First-principles data

crystal & system & theory & closest platinum–arsenic distance, charge state +1 [Å] & closest platinum–gallium distance, charge state 0 [Å] \\
\hline
zinc-blende GaAs & platinum at an interstitial site & DD-RSH-CAM & 2.47 & 2.40 \\